| Crystal | System | Theory | Remark | Onset energy of the oxygen K-edge NEXAFS spectrum at the 0.25 Mb level [eV] | O K-edge absorption centroid position in the 528–548 eV window [eV] | Position of the 1st of 4 absorption peaks at the O K edge [eV] | E_peak (O K-edge XAS, 2nd of 4 peaks) [eV] | Energy of the 3rd of 4 absorption maxima at the oxygen K edge [eV] | Photon energy of the 4th of 4 absorption maxima at the oxygen K edge [eV] |
|---|---|---|---|---|---|---|---|---|---|
| amorphous form of InGaZnO4 | O atom (neighbours Ga at 1.85 Å (which has 4 O), In at 2.05 Å (5 O), Zn at 2.09 Å (5 O); 2.68 Å from the defect) at an O vacancy (charge +2; the missing O was bonded to 1 In, 1 Ga and 1 Zn; nearest metals Ga at 2.3 Å, In at 2.5 Å, Zn at 2.7 Å, Ga at 2.7 Å and Ga at 3.2 Å), broadening width 1 eV, energies corrected to reproduce the experimental peak in ZnO | r2SCAN with a full core hole | such values missed their lab check; a learned potential made the glass | 531.35 | 538.61 | 533.4 | 535.1 | 539.1 | 544.5 |